DFT results

At the PBEsol+DMFT level, an antimony-for-iron substitution in Cu3FeS4 (I-42m, No. 121) (sublattice concentration 1/4) shows a maximum long-time d-shell magnetic moment in the paramagnetic phase of 2.161 Bohr magnetons and a max. d-shell μ_inst of 2.633 Bohr magnetons.
At the PBEsol+DMFT level, a (100) slab of AuTi (thickness ≈ 14 Å) shows a maximum long-time d-shell magnetic moment in the paramagnetic phase of 0.653 Bohr magnetons, a max. d-shell μ_inst of 1.777 Bohr magnetons and a mass enhancement factor of 1.514.
At the PBEsol+DMFT level, the Co2Ir2Ru (10-10) surface (P-3m1, No. 164) (t_film = 4.6 Å) shows a maximum long-time d-shell magnetic moment in the paramagnetic phase of 1.692 Bohr magnetons, a max. d-shell μ_inst of 1.897 Bohr magnetons and a mass enhancement factor of 3.646.
According to PBEsol+DMFT, ZnVF5 (C2/c) has a maximum long-time d-shell magnetic moment in the paramagnetic phase of 1.966 Bohr magnetons and a max. d-shell μ_inst of 2.083 Bohr magnetons.